DFT results

Calculations on Bi substituting for Ge in Fe13Ge3 in Pm-3m (1 in 6) with DFT-PBEsol yield a N(E) within ~0.4 eV of E$_{F}$ of 0.936 states/eV per atom, a spin polarization near the Fermi level of -7.68 % and a maximum spin magnetic moment on a single atom of 2.529 Bohr magnetons.

Calculations on a neutral Zn-on-In antisite in YInZnS3 in Cmcm (36-atom cell) with hybrid DFT (HSE06) yield a calculated widest DOS gap near the Fermi level E$_{F}$ of 1.125 eV, a calculated energy of the lowest unoccupied state relative to the highest occupied state of 1.125 eV, a net spin magnetic moment per cell of 1 Bohr magnetons and a maximum spin magnetic moment on a single atom of 0.458 Bohr magnetons.

With hybrid DFT (HSE06), we obtain for GaAl$_{2}$N$_{3}$ in I$\bar{4}$m2 an enthalpy of formation of -1.17 eV/atom.

Calculations on the V$_\text{Mn}^{0}$ defect (next to 8 Mn) in Mn$_{11}$Si$_{5}$ in Pm$\bar{3}$m (in the silicon-rich limit, using a cell of 32 atoms) with MACE-MPA-0 (machine-learned potential) yield an E$_{f}$ of 1.00 eV.

Calculations on Ag$_{3}$TaSSe$_{3}$ in R3m with DD-RSH-CAM yield a calculated widest DOS gap near the Fermi level E$_{F}$ of 3.256 eV and a calculated energy of the lowest unoccupied state relative to the highest occupied state of 3.256 eV.

Calculations on the (010) surface of BaPtBi3 in Pmn21 (19.6 Å film) with DFT (r2SCAN) yield an E$_{vac}$ − E$_{F}$ of 3.18 eV.

Calculations on NbNi$_{2}$Si$_{2}$ in I4/mmm with DFT (r2SCAN) yield an a of 3.587 Å, a unit-cell parameter c of 9.917 Å, a D$_{calc}$ of 6.934 g/cm3, a mean nearest-neighbour distance of 2.342 Å and a shortest interatomic contact of 2.231 Å.

Calculations on the TaIr(110) surface in I4$_{1}$/amd (9.6 Å thin film) with mBEEF yield an E$_{vac}$ − E$_{F}$ of 3.93 eV.

With SCAN+rVV10, we obtain for the Tl$_\text{i}^{0}$ defect in NaTl$_{2}$MnCl$_{6}$ in I4/m (periodic cell with 30 atoms) a net spin magnetic moment per cell of 13 Bohr magnetons and a maximum spin magnetic moment on a single atom of 4.477 Bohr magnetons.

With vdW-DF-C09, we obtain for Mn$_{2}$GeBr$_{6}$ in C2/m a magnetic moment of 1.11 μ_B/atom.

With DFT-PBEsol, we obtain for the Rb$_{2}$RuI$_{6}$(111) surface in Fm$\bar{3}$m (6.4 Å thin film) a calculated electronic band gap of 0.00 eV.

With DFT-PBEsol, we obtain for the V$_\text{Ti}^{0}$ defect (site 2 of 3) in H$_{2}$Ti$_{6}$O$_{13}$ in C2/m (42 atoms per supercell, pure elements as reference) an E$_{f}$ of 14.97 eV.

Calculations on the V$_\text{Mg}^{0}$ defect in Cs$_{2}$MgI$_{4}$ in I4/mmm (periodic cell with 35 atoms) with DFT-PBEsol (remark: doubtful: the moment doesn't fit the electron count, so bands are partly filled on this k-mesh) yield a calculated widest DOS gap near the Fermi level E$_{F}$ of 2.957 eV and a calculated energy of the lowest unoccupied state relative to the highest occupied state of 0.000 eV.

Calculations on a neutral Ca vacancy in CaAuZn3 in C2/c (30-atom cell) with HSE12s yield a N(E) within ~0.4 eV of E$_{F}$ of 0.355 states/eV per atom.

Calculations on the Ga$_\text{Ag}^{0}$ defect in SrAg$_{2}$GaSn in I4mm (25 atoms per supercell, pure elements as reference) with r²SCAN+SOC (remark: doubtful: it includes the strain energy of another functional's geometry) yield an E$_{f}$ of -0.35 eV.

With PET-OMat-S (machine-learned potential), we obtain for Ca$_{2}$Mg$_{3}$Y in P4/mmm an isotropic shear modulus μ (Hill approximation) of 14.81 GPa, a modulus of elasticity (Hill average) of 37.78 GPa, a single-crystal elastic constant C11 of 36.86 GPa, a single-crystal elastic constant C12 of 24.65 GPa, a single-crystal elastic constant C13 of 23.71 GPa and a single-crystal elastic constant C33 of 34.65 GPa.